First-principles data

Within r2SCAN+U, Ca3CeTi4O12 in Pm is found to have a ΔE<sub>f</sub> of -3.49 eV/atom.
rhombohedral SrRh<sub>3</sub> in R-3m was studied in r²SCAN, where its ΔE<sub>f</sub> equals -0.18 eV/atom.
monoclinic VNiPd<sub>4</sub> in C2/m was studied in r²SCAN, where its ΔE<sub>f</sub> equals -0.15 eV/atom.
orthorhombic Ca<sub>6</sub>Si<sub>5</sub>N<sub>2</sub> in Pmmn was studied in r²SCAN, where its ΔE<sub>f</sub> equals -0.81 eV/atom.
CsHgAsO4 in P21/m was studied in r²SCAN, where its ΔE<sub>f</sub> equals -1.31 eV/atom.
Within r2SCAN+rVV10, trigonal Tl<sub>2</sub>TcCl<sub>6</sub> in P-3m1 is found to have a ΔE<sub>f</sub> of -1.21 eV/atom.
tetragonal Ag<sub>5</sub>Zn<sub>4</sub>In in P4/mmm was studied in r²SCAN, where its ΔE<sub>f</sub> equals -0.02 eV/atom.
tetragonal Sc<sub>5</sub>HfZn<sub>4</sub> in P4/mmm was studied in r²SCAN, where its ΔE<sub>f</sub> equals -0.31 eV/atom.
Within r²SCAN, hexagonal MgIrZn<sub>4</sub> in P6/mmm is found to have a ΔE<sub>f</sub> of -0.24 eV/atom.
Within r²SCAN, Ba2Sr6IrPt in Fm-3m is found to have a ΔE<sub>f</sub> of -0.27 eV/atom.
tetragonal Ba<sub>5</sub>SnI<sub>4</sub> in I4/m was studied in r2SCAN+rVV10, where its ΔE<sub>f</sub> equals -1.53 eV/atom.
TaRhPt2 in P4/mmm was studied in r²SCAN, where its ΔE<sub>f</sub> equals -0.72 eV/atom.